{"formula": "TaV2Ga", "sg": "P4/mmm", "xc": "r2SCAN", "remark": "The state that began with all its spins parallel has lost its moments, and lies 76 meV per spin above this order in r2SCAN, which is far less than parallel spins do in the model. So its spins don't follow the model, and none of these values can be relied on", "critical temperature for antiferromagnetic order [K]": 800}
{"formula": "Sr2ZnRhO6", "sg": "P2_1/c", "case": "at 300 K", "xc": "r2SCAN", "κ_lat [W/mK]": 2.3, "isotopically pure lattice thermal conductivity [W/mK]": 2.4, "phonon thermal conductivity for a grain size of 100 nm [W/mK]": 2.0, "phonon thermal diffusivity Dph [mm²/s]": 0.84, "heat-capacity-weighted phonon–phonon linewidth in per cent of frequency": 4.2, "third- to second-order force ratio F3/F2 in percent at classical thermal displacements": 18}
{"formula": "Au2Zn8Ga", "sg": "C2/m", "xc": "r2SCAN", "Au-site Vzz [×10²¹ V/m²]": -9.88, "EFG asymmetry (Au)": 0.39, "Au quadrupolar coupling constant CQ (absolute value) [MHz]": 131, "position of the highest-frequency peak in the gold NQR spectrum [MHz]": 67.0}
{"formula": "BaAcCrO4", "sg": "I4mm", "xc": "r²SCAN + spin-orbit coupling", "Cr orbital magnetic moment (spin quantization axis along c) [μB]": -0.021}